{"formula": "Zr2PdN", "sg": "R-3m", "xc": "DFT-PBEsol", "bulk modulus [GPa]": 175}
{"formula": "Cd2Mg2S3Te", "sg": "R3m", "xc": "PET-OMAD-S+D3(BJ) (machine-learned potential)", "bulk modulus [GPa]": 54}